At the ωB97M-V/SMD//B3LYP-D4 level, Si-O bond breaking by HF$_{2}$⁻(aq) in SiO$_{2}$ modeled as a Si(OH)F$_{2}$-OSiH$_{3}$ cluster (no further explicit waters, etchant at 1 mol/L, associative path) (remark: this method missed its lab check; the change with temperature is unreliable; with so few waters the separated reactants lie too high, so the etchant seems too reactive) shows a Gibbs free energy barrier at 80 °C (largest rise from the reactants or any preceding minimum) of 47.6 kJ/mol and a log10 of the Eyring rate constant per bond (s⁻¹) at 80 °C and 1 M etchant of 5.8.